HSE06 run on lithium gallium disulfide (I-42d, #122) finished: density = 2.917 g/cm³, lattice constant c = 10.32 Å [observed: LiGaS2 (Pna21): density = 2.94 g/cm³ (calculated X-ray density)]
MACE-MPA-0 (machine-learned potential) run on CaWS4 (I41/a) finished: formation energy = -0.90 eV per atom
LDA run on InCdCuS3 (Cm, #8) (remark: doubtful: it includes the strain energy of another functional's geometry) finished: formation energy = -0.59 eV per atom
HLE17 run on B2PAs (I-42d, #122), ε_biax = -0.8% in the (100) plane finished: calculated smallest direct gap = 2.116 eV
GFN1-xTB (tight binding) run on zinc-blende SiGe, ε_biax = +0.5% in the (111) plane finished: volume = 23.3 Å³ per atom
MS1 run on MnRh2Al3 (P4/mmm), +1% biaxial strain in the (110) plane finished: density of states within about 0.2 eV of the Fermi level = 0.289 states/eV per atom, spin polarisation near the Fermi level = -27.26 %, largest spin moment on one atom = 1.839 μB, energy relative to the unstrained cell = 1.394 meV/atom, mean in-plane stress, positive in tension = 2.767 GPa
r2SCAN run on GaInFeMn (Pmmm, #47), ε_biax = -3% in the (010) plane finished: volume = 14.9 Å³ per atom
r2SCAN run on In3AlAs3Sb (Pmm2), at 0.5 GPa finished: volume = 28.2 Å³ per atom
PET-OMat-S (machine-learned potential) run on ZnHgCdS3 (Pmm2, #25) finished: shear modulus (Hill average) = 21.43 GPa, Young's modulus (Hill average) = 57.08 GPa, Poisson's ratio (Hill average) = 0.332, longitudinal speed of sound in a polycrystal = 3.962 km/s, transverse speed of sound in a polycrystal = 1.989 km/s, elastic Debye temperature = 229.5 K
LDA run on Ga3P2As (Imm2, #44) finished: formation energy = -0.36 eV per atom
HSE06 run on Sc2SbAsSe6 (Pm, #6) finished: hole mass (harmonic mean over directions) = 0.408 m_e
rVV10 run on Mo2TiTe6 (C2/m) finished: volume = 27.1 Å³ per atom
revTPSS run on VAsP (C2/m, #12) finished: calculated band gap = 0.00 eV
PBEsol run on Ba3GeO5 (P-43m, #215) finished: volume = 18.8 Å³ per atom
PBEsol run on ZnNiMg2 (Fm-3m, #225) finished: lowest optical phonon at the zone centre (negative if imaginary) = 100.3 cm⁻¹
mBEEF run on Au4Ti (I4/m, #87) finished: volume = 16.5 Å³ per atom